Computed values

| compound | case | functional | remark | magnitude of the negative IR difference peak per cell, as the intensity of one line of equal height [km/mol] |
|---|---|---|---|---|
| α-cristobalite SiO2(101) with a single-silanol density of 4.9 nm⁻² | loss peak (mostly the O-H stretch of weakly hydrogen-bonded OH bonded to Si) in the infrared difference spectrum (after less before, reacting groups only, field normal to the surface, 20 cm-1 line width) of the step O-H* + SiMe3Cl → O-SiMe2Cl* + CH4, 1.6 nm² per periodic cell | r²SCAN+rVV10 | not checked against measurements; the product may have lower forms | 24 |
| (110)-oriented Si with H surface termination | loss peak (mostly the Ge-H stretch of GeH bonded to three Si) in the infrared difference spectrum (after less before, reacting groups only, field normal to the surface, 20 cm-1 line width) of the step H* + H* → H2(g) (at two bonded surface atoms (Si-H and Ge-H)), 1.3 nm² per periodic cell | r²SCAN+rVV10 | not checked against measurements; this method's intensities are noisy on Si and Ge, and weak ones by twofold or more; the product may have lower forms | 14 |